Formula; System; Theory; Remark; Result
Ga2O3 with an amorphous structure; "Ga atom (neighbours O at 1.84, 1.86 and 1.91 Å; nearest metal Ga at 3.00 Å; 1.6 Å from the defect) with the most spin in its sphere at an O vacancy (charge +1; the missing O was bonded to 3 Ga; nearest metals Ga at 1.6 Å, Ga at 1.9 Å, Ga at 2.3 Å, Ga at 3.0 Å and Ga at 3.7 Å)"; r2SCAN meta-GGA; "a learned potential made the glass; this form is never the stable one in HSE06"; "atomic s spin population ρs in the PAW sphere 0.106 electrons; atomic p spin population (PAW sphere) 0.120 electrons; d-orbital spin population in the atom's PAW sphere 0.008 electrons"
amorphous In-Ga-Zn-O (In:Ga:Zn = 10:1:1); "In atom (neighbours O at 2.10, 2.11, 2.13, 2.15 and 2.22 Å; nearest metal In at 3.18 Å; 2.35 Å from the defect) at an O vacancy (charge +1; the missing O was bonded to 4 In; nearest metals In at 2.2 Å, In at 2.2 Å, In at 2.3 Å, In at 2.3 Å and In at 3.4 Å)"; r2SCAN meta-GGA; "a learned potential made the glass; it may ionize in a larger cell; this form is never the stable one in HSE06"; "atomic s spin population ρs in the PAW sphere 0.008 electrons; atomic p spin population (PAW sphere) 0.005 electrons; d-orbital spin population in the atom's PAW sphere 0.004 electrons"
amorphous In-Ga-Zn-O (In:Ga:Zn = 1:2:1); "In atom (neighbours O at 2.09, 2.11, 2.16, 2.18 and 2.27 Å; nearest metal Ga at 2.97 Å; 3.97 Å from the defect) at an O vacancy holding one H (charge 0; as H on metal; the missing O was bonded to 1 In, 1 Ga and 1 Zn; nearest metals In at 2.0 Å, Zn at 2.1 Å, Ga at 2.5 Å, Ga at 3.2 Å and Zn at 3.5 Å)"; HSE06 on r²SCAN geometries; "a learned potential made the glass; this form is never the stable one in HSE06"; "atomic s spin population ρs in the PAW sphere -0.002 electrons; atomic p spin population (PAW sphere) -0.002 electrons; d-orbital spin population in the atom's PAW sphere 0.000 electrons"
amorphous InGaZnO4 of low density (5.53 g/cm³); "O atom (neighbours In at 2.15 Å (which has 4 O), In at 2.16 Å (6 O), Zn at 2.27 Å (5 O), In at 2.29 Å (5 O); 3.55 Å from the defect) at an O vacancy holding one H (charge 0; as H on metal; the missing O was bonded to 2 In and 1 Ga; nearest metals Ga at 1.7 Å, In at 2.6 Å, Ga at 2.9 Å, Zn at 3.2 Å and Ga at 3.5 Å)"; HSE06 on r²SCAN geometries; "a learned potential made the glass; it may ionize in a larger cell; this form is never the stable one in HSE06"; "atomic s spin population ρs in the PAW sphere 0.010 electrons; atomic p spin population (PAW sphere) 0.046 electrons"
amorphous In-Ga-Zn-O (In:Ga:Zn = 1:3:6); "Zn atom (neighbours O at 1.89, 2.06 and 2.07 Å; nearest metal Zn at 2.64 Å; 1.95 Å from the defect) with the most spin in its sphere at an O vacancy (charge +1; the missing O was bonded to 4 Zn; nearest metals Zn at 1.9 Å, Zn at 2.0 Å, Zn at 2.8 Å, Zn at 2.9 Å and Zn at 3.2 Å)"; r2SCAN meta-GGA; "a learned potential made the glass; this form is never the stable one in HSE06"; "atomic s spin population ρs in the PAW sphere 0.083 electrons; atomic p spin population (PAW sphere) 0.060 electrons; d-orbital spin population in the atom's PAW sphere 0.002 electrons"
amorphous In-Ga-Zn oxide (In:Ga:Zn = 1:1:2); "O atom (neighbours Ga at 1.83 Å (which has 3 O), Ga at 1.86 Å (4 O), Zn at 2.05 Å (4 O); 2.79 Å from the defect) at an O vacancy (charge +1; the missing O was bonded to 1 Ga and 3 Zn; nearest metals Ga at 1.8 Å, Zn at 2.1 Å, Zn at 2.2 Å, Zn at 2.2 Å and In at 2.9 Å)"; HSE06 on r²SCAN geometries; "a learned potential made the glass; it may ionize in a larger cell; this form is never the stable one in HSE06"; "atomic s spin population ρs in the PAW sphere 0.007 electrons; atomic p spin population (PAW sphere) 0.053 electrons"
amorphous In-Ga-Zn-O (In:Ga:Zn = 2:1:1); "In atom (neighbours O at 2.11, 2.15, 2.16, 2.24, 2.34 and 2.53 Å; nearest metal Ga at 3.14 Å; 2.52 Å from the defect) at interstitial H (charge 0; as H on metal; nearest metals Zn at 1.7 Å, In at 2.5 Å, Ga at 2.6 Å, In at 2.7 Å and In at 2.7 Å)"; LAK on r²SCAN geometries; "a learned potential made the glass; this form is never the stable one in HSE06"; "atomic s spin population ρs in the PAW sphere -0.004 electrons; atomic p spin population (PAW sphere) -0.002 electrons; d-orbital spin population in the atom's PAW sphere 0.003 electrons"
amorphous In-Ga-Zn-O (In:Ga:Zn = 1:3:2); "Ga atom (neighbours O at 1.81, 1.83 and 1.84 Å; nearest metal Ga at 2.77 Å; 1.84 Å from the defect) with the most spin in its sphere at an O vacancy (charge +1; the missing O was bonded to 1 In and 2 Ga; nearest metals Ga at 1.8 Å, Ga at 1.8 Å, In at 2.5 Å, Ga at 3.0 Å and Zn at 3.2 Å)"; LAK on r²SCAN geometries; "a learned potential made the glass; this form is never the stable one in HSE06"; "atomic s spin population ρs in the PAW sphere 0.052 electrons; atomic p spin population (PAW sphere) 0.091 electrons; d-orbital spin population in the atom's PAW sphere 0.016 electrons"